First-principles data

tetragonal Mg3RhPd2 (#123), (100) facet, top layer half a layer of Mg, then RhPd2 | r2SCAN | workfunction 3.4 eV
trigonal Bi4As2S3 (#164), (0001) facet, top layer S, then Bi, from the bulk band edges | HSE06 | CBM depth below vacuum 5.2 eV
rhombohedral Na2Mn3Cl8 (#166), (0001) facet, top layer Na, then 4 Cl, from the bulk band edges | HSE06 | CBM depth below vacuum 1.1 eV
Sr2Pt3AuGa4 (P-4m2), (001) surface, ending in Sr over Pt and, on the other side, ending in Ga over PtAu | r2SCAN | surface energy γ̄ (mean of top and bottom surfaces) 1.03 J m-2 | average isotropic surface stress (positive = tensile) 1.1 N/m
rhombohedral Cd4TeSe3 (#160), holmium incorporated on the cadmium sublattice, site 3a at 0 0 0.49 | HSE06 (remark: 4f levels left out) | E(+1/0) - E_VBM 0.90 eV | E_CBM - E(+1/0) 0.01 eV
orthorhombic CaCuSn3 (#65), (131) facet, top layer CuSn3, then 2 Ca | r2SCAN | perpendicular relaxation of the outermost copper atoms away from the slab's central plane -0.53 angstrom
ThCr2Si2-type BaCo2As2 (#139), (103) facet, top layer Co, then As | r2SCAN | workfunction 3.4 eV
ceria (CeO2) (Fm-3m), (111) surface, ending in O over Ce | r2SCAN | perpendicular relaxation of the outermost oxygen atoms away from the slab's central plane -0.05 angstrom
rosiaite-type CaSb2O6, antimony vacancy defect | r2SCAN with HSE06 band edges | number of unpaired spins in charge state +1 0.00 | number of unpaired spins in charge state 0 1 | number of unpaired spins in charge state -1 0.00 | number of unpaired spins in charge state -2 1 | number of unpaired spins in charge state -3 0.00 | number of unpaired spins in charge state -4 1
Cu3GaAl2Se6 (C2), Fe on Cu's site, site 2a at 0 0 0 | r2SCAN with HSE06 band edges | zero-phonon line energy E_ZPL for capture of a hole by the defect with charge 0 1.05 eV | Franck-Condon shift d_FC for capture of a hole by a center of charge 0 0.16 eV | average phonon energy ⟨ħω⟩ for hole trapping at a defect of charge 0 22 meV | lower bound on the Huang–Rhys factor S for hole capture in charge state 0 7.3 | classical energy barrier for hole capture by multiphonon emission at charge 0 1.20 eV | peak emission energy E_em for hole capture at charge 0 (if radiative) 0.89 eV
hexagonal AgAuIn2O4 (#187), oxygen vacancy defect, site 2h at 1/3 2/3 0.34, in equilibrium with the phases into which the crystal would decompose | r2SCAN with HSE06 band edges (remark: further charges may be stable) | E_f(q = +1, E_F = E_VBM) 2.86 eV | E_f(q = 0, E_F = E_VBM) 2.34 eV
tetragonal ThAu2Si2 (#139), (101) facet, top layer Th, then Au | r2SCAN | workfunction 2.7 eV